First-principles data

compound  symmetry  functional  result
SnGeTe2  R3m  r2SCAN+rVV10  electrons per atom (filled shells, Sn 5s) 1.9; band centre from the valence band top (filled shells, Sn 5s) -6.66 eV; electrons per atom (filled shells, Sn 5p) 2.0; electrons per atom (filled shells, Ge 4s) 1.9; band centre from the valence band top (filled shells, Ge 4s) -7.72 eV; electrons per atom (filled shells, Ge 4p) 2.2
La4Ni2Cu  No. 9  DFT (r2SCAN)  electrons per atom (filled shells, La 5d) 2.4; band centre from the Fermi level (filled shells, La 5d) -1.69 eV; electrons per atom (filled shells, La 4f) 0.2; band centre from the Fermi level (filled shells, La 4f) -1.51 eV; electrons per atom (filled shells, Ni 3d) 8.8; band centre from the Fermi level (filled shells, Ni 3d) -2.08 eV
Cu2CdSnTe3Se  Cm  r2SCAN+rVV10  electrons per atom (filled shells, Cu 3d) 9.8; band centre from the valence band top (filled shells, Cu 3d) -2.27 eV; electrons per atom (filled shells, Cd 4d) 10; band centre from the valence band top (filled shells, Cd 4d) -9.08 eV; electrons per atom (filled shells, Sn 5s) 1.4; band centre from the valence band top (filled shells, Sn 5s) -8.37 eV
BaRh2B2  No. 139  DFT (r2SCAN)  electrons per atom (filled shells, Ba 5p) 6.0; band centre from the Fermi level (filled shells, Ba 5p) -13.76 eV; electrons per atom (filled shells, Rh 4d) 8.2; band centre from the Fermi level (filled shells, Rh 4d) -3.51 eV; electrons per atom (filled shells, B 2p) 2.5; band centre from the Fermi level (filled shells, B 2p) -3.59 eV